Simulation summary

LiBiTe2 (R-3m), temperature: 300, bands: hse06, carriers: holes, doping: 19 by phonons at Γ and the response to a field (r2SCAN) => total (electronic + ionic) dielectric constant passed to AMSET 158.6, effective polar optical phonon energy ħω_po 22 meV
ordered Ta0.2Nb0.8C (I4/m) by r2SCAN => G 216 GPa, elastic modulus (E) 529 GPa
TlMoF4 (P2_1/c), temperature: 300 by r2SCAN => fractional four-phonon contribution to the inverse lifetime of heat-carrying phonons at 300 K from Boltzmann transport theory at the r2SCAN level 26.1 %, mean free path above which phonons carry half of the heat at 300 K (Boltzmann transport, r²SCAN) 1.3 nm
Ag2HgGeTe3S(001) slab (Cm) by r2SCAN+rVV10 => surface energy γ 0.36 J/m^2
K2GdScS4 (P2/m) by Meep, on r2SCAN with the gap of HSE06 => wire-grid polarizer extinction ratio at 193 nm 45.3 dB, wire-grid polarizer transmittance at 193 nm 28 %
K2Na2Ca2Hg2BiSbAs2 (Pmn2_1) by HSE06 with spin-orbit coupling => spin splitting at the bottom of the conduction band with the HSE06 hybrid functional 180 meV, linear spin-splitting coefficient at the conduction band minimum (HSE06) 4.35 eV Å, Rashba-like share of the spin pattern at the bottom of the conduction band (HSE06 hybrid functional) 52 %, fraction of the CBM spin texture along a single axis (HSE06) 100 %, overall single-axis fraction of the CBM spin texture (HSE06) 100 %, valley splitting energy at the top of the valence band with the HSE06 hybrid functional 0.000 meV
Sr2Si5N8 (Cc), temperature: 300 by Boltzmann equation in PET-MAD, on a structure that the potential relaxed and DFT didn't => average lattice thermal conductivity at 300 K from the Boltzmann transport equation with a machine-learned potential 8.52 W/(m K), direction-averaged LTC in the isotopically pure limit at 300 K (MLP-based phonon BTE) 8.59 W/(m K), mean frequency-normalised phonon linewidth at 300 K from MLIP-based Boltzmann transport 0.76 %, relative weight of the Wigner coherence term in κ_lat at 300 K (BTE with an ML interatomic potential) 5.58 %, 4ph share of the total scattering rate of heat-carrying phonons at 300 K (phonon BTE with an ML potential) 2.8 %, phonon mean-free-path at a normalised accumulated thermal conductivity of 0.5 at 300 K (Peierls–Boltzmann equation, ML interatomic potential) 68.8 nm
Al3Ge (Cmcm) by r2SCAN => net magnetization 0.00 μB per atom
Ca4Tm9H4O8F15 (P6_3mc) by r2SCAN => V/N 12.3 Å³ per atom
Na5Mn2GaF12(110) slab (P-1) by r2SCAN+U => surface energy γ 0.52 J/m^2
NbTcB2 (Amm2) by r2SCAN => calculated bandgap energy 0.00 eV
Cu11CoIn4S16 (P-4) by r2SCAN+rVV10 => G 23 GPa, elastic modulus (E) 63 GPa
YInN2 (R-3m), temperature: 600, bands: hse06, carriers: holes, doping: 19 by perturbation theory (r2SCAN) => ion-clamped dielectric constant passed to AMSET 7.9
ZnBe2O3 (I-4m2) by HSE06 => net magnetization 0.00 μB per atom
Pb4Cu2Se5 (C2/m) by r2SCAN => ΔEf -0.49 eV/atom
AgMg2AlTe4 (I-4) by HSE06 => calculated minimum direct energy gap 2.47 eV, density 4.46 g/cm^3